Simulation summary

At the r2SCAN+rVV10 level, an Ag_Mo center in hexagonal molybdenum(IV) telluride shows a distance from the Ag atom to its nearest neighbour, Te (charge -2) of 2.65 Å and a displacement of the Ag atom from the lattice site (charge -2) of 0.71 Å.